Computed values

[DFT (r2SCAN)] ZnCdAs2O7 (space group P1): computed band gap = 2.6 eV
[DFT (r2SCAN)] Ba2NiZn (space group R3m, No. 160), (11-20) facet, 8.7 Å film: computed band gap = 0.0 eV
[PBEsol+DMFT] Ta2MnFe (space group P4/mmm), (110) surface, 6.4 Å film: computed band gap = 0.0 eV
[hybrid DFT (HSE06)] RbBa2TaO5 (space group Immm, No. 71), (010) facet, 12.9 Å film: computed band gap = 2.9 eV